Relaxed structures from a DFT study of Be on Si's site next to Cl on C's site in SiC (P63mc); 4H polytype, on the C site with 4 Si at 1.89 Å and the Si site with 4 C at 1.89 to 1.90 Å

They can include metastable forms, forms that only their symmetry keeps from distorting, and reference structures, such as a clean host or a free molecule. Many lattices were held, and may come from another functional. Learned potentials proposed many of the starting structures, and made any amorphous part.

A supercell with the defect (1 Be, 79 C, 1 Cl and 79 Si atoms, charge +1), relaxed in r2SCAN:
160
Lattice="-6.1558 10.6622 0 7.6948 -2.6655 -10.0772 -12.3116 -5.3311 0" pbc="T T T"
Si -0.006 -5.328 -10.072
Si -4.615 -2.666 -10.073
Si -1.539 -2.665 -10.074
Si 3.082 0.003 -10.072
Si -6.148 -5.308 -10.037
Si -3.084 -5.308 -10.035
C -6.165 -5.315 -8.186
C -3.068 -5.312 -8.185
C -7.699 -2.664 -8.193
C -4.618 -2.664 -8.19
C -1.536 -2.651 -8.188
C 1.526 -2.66 -8.192
C 4.593 -2.66 -8.196
C -9.228 -0.013 -8.194
C -6.152 0.001 -8.189
C -3.077 0 -8.189
C 0.001 0.006 -8.189
C 3.076 -0.005 -8.185
Cl -10.774 2.732 -8.206
C -7.67 2.672 -8.193
C -4.604 2.67 -8.193
C -1.539 2.655 -8.193
C 1.539 2.671 -8.186
C -6.156 5.328 -8.185
C -3.081 5.331 -8.189
C -0.008 5.313 -8.195
Si -6.159 -3.57 -7.566
Si -3.072 -3.564 -7.568
Si -0.012 -3.554 -7.561
Si -7.669 -0.921 -7.553
Si -4.611 -0.899 -7.56
Si -1.537 -0.885 -7.559
Si 1.537 -0.883 -7.559
Si 4.646 -0.856 -7.551
Si -6.114 1.775 -7.554
Si -3.077 1.769 -7.559
Si 0.002 1.773 -7.558
Si 3.08 1.773 -7.559
Si -4.626 4.445 -7.556
Si -1.568 4.409 -7.556
Si -3.122 7.108 -7.558
Si 1.54 4.431 -7.54
Si -7.725 4.476 -7.548
Si -0.272 6.959 -7.451
Be -4.616 -5.825 -7.415
Si -8.963 1.63 -7.447
C -7.692 -6.219 -5.659
C -9.234 -3.553 -5.665
C -6.159 -3.554 -5.665
C -3.08 -3.553 -5.667
C -10.773 -0.885 -5.656
C -7.695 -0.89 -5.661
C -4.62 -0.889 -5.666
C -1.539 -0.886 -5.66
C 1.537 -0.887 -5.66
C -6.152 1.778 -5.662
C -3.079 1.777 -5.665
C 0 1.778 -5.661
C -7.697 4.445 -5.655
C -4.618 4.443 -5.662
C -1.541 4.442 -5.665
C -6.159 7.109 -5.665
C -3.082 7.109 -5.666
C -12.326 1.768 -5.647
C -9.22 1.769 -5.645
C -10.773 4.458 -5.647
Si -1.549 -2.671 -5.052
Si -10.772 2.716 -5.054
Si -6.135 -5.338 -5.042
Si -7.688 -2.674 -5.037
Si -4.619 -2.671 -5.047
Si -12.314 -0.019 -5.014
Si -9.23 -0.018 -5.013
Si -6.152 -0.002 -5.036
Si -3.084 -0.003 -5.05
Si -0.002 0 -5.045
Si 3.085 0 -5.048
Si -7.673 2.686 -5.018
Si -4.613 2.668 -5.036
Si -1.542 2.664 -5.044
Si 1.542 2.662 -5.042
Si -9.254 5.325 -5.042
Si -6.16 5.332 -5.039
Si -3.084 5.331 -5.037
Si -4.623 7.996 -5.049
Si -1.559 8.016 -5.022
C -9.225 -5.332 -3.159
C -10.77 -2.655 -3.158
C -4.619 -2.667 -3.153
C -3.089 -0.003 -3.16
C -10.773 2.658 -3.162
C -1.541 2.675 -3.16
C -3.077 5.332 -3.151
C -7.702 7.99 -3.16
C -4.61 7.991 -3.16
C -7.696 -2.665 -3.149
C -12.313 -0.002 -3.142
C -9.233 0 -3.142
C -6.158 -0.001 -3.15
C 0 0.002 -3.13
C -13.85 2.665 -3.145
C -7.693 2.666 -3.143
C -4.617 2.666 -3.15
C -12.315 5.335 -3.143
C -9.229 5.334 -3.143
C -6.154 5.331 -3.148
Si -10.739 -4.422 -2.56
Si -1.572 0.908 -2.561
Si -6.157 8.85 -2.568
Si -7.686 -4.441 -2.519
Si -12.311 -1.779 -2.511
Si -9.228 -1.776 -2.511
Si -6.156 -1.779 -2.52
Si -3.085 -1.782 -2.532
Si -13.852 0.887 -2.514
Si -10.772 0.891 -2.515
Si -7.693 0.889 -2.514
Si -4.624 0.89 -2.522
Si -15.386 3.555 -2.526
Si -12.306 3.559 -2.522
Si -9.236 3.557 -2.522
Si -6.153 3.556 -2.514
Si -3.081 3.556 -2.516
Si -10.771 6.217 -2.522
Si -7.697 6.212 -2.522
Si -4.616 6.213 -2.522
C -1.562 0.903 -0.651
C -6.155 8.859 -0.653
C -10.748 -4.427 -0.65
C -12.311 -1.777 -0.625
C -9.235 -1.777 -0.625
C -6.158 -1.777 -0.624
C -13.85 0.888 -0.624
C -10.772 0.889 -0.624
C -7.694 0.891 -0.624
C -4.617 0.889 -0.625
C -15.385 3.553 -0.629
C -12.308 3.553 -0.626
C -9.233 3.552 -0.626
C -6.153 3.556 -0.621
C -3.076 3.552 -0.629
C -13.851 6.221 -0.621
C -10.771 6.22 -0.624
C -7.692 6.22 -0.622
C -4.616 6.221 -0.625
C -9.238 8.883 -0.631
Si 0 0.005 -0.426
Si -6.161 0 -0.004
Si -3.092 -0.009 -0.016
Si -16.91 2.659 -0.016
Si -13.841 2.661 -0.003
Si -10.77 2.663 0
Si -7.694 2.666 0
Si -15.376 5.323 -0.012
Si -12.308 5.331 -0.006
Si -9.236 5.326 -0.007
Si -6.155 5.331 0.001
Si -3.075 5.326 -0.002
Si -10.782 7.992 -0.004
Si -7.714 7.989 -0.019
